Simulation summary

Formula, Symmetry, Case, Theory, Remark, Mean electron mass [m_e], observed
nitratine (nitrate of soda), "R-3c, rhombohedral", at 5 GPa, r2SCAN, doubtful, 2.75, -
NaSbN2, "R-3m, rhombohedral", -, r2SCAN, -, 0.21, -
AlInP2, "P3m1, trigonal", -1.5% biaxial strain parallel to (0001), PBE, -, 0.36, -
wurtzite boron monophosphide, "P63mc, hexagonal", at 4 GPa, PBE+D3(BJ), -, 0.34, "BP (zincblende, F-43m) at ambient pressure: electron mass 0.67 m_e (300 K)"
sphalerite-type cadmium(II) telluride, -, at 2 GPa, PBEsol, -, 0.06, CdTe (F-43m) at ambient pressure: electron mass 0.11 m_e (298 K)
antiperovskite Ca3NBi, "Pm-3m, cubic", -, LDA, -, 0.12, -
fluorite cadmium difluoride, "Fm-3m, cubic", -, MS2, -, 0.38, electron mass 0.4 m_e
NaI (sodium iodide), "Fm-3m, cubic", -, PBE, -, 0.27, -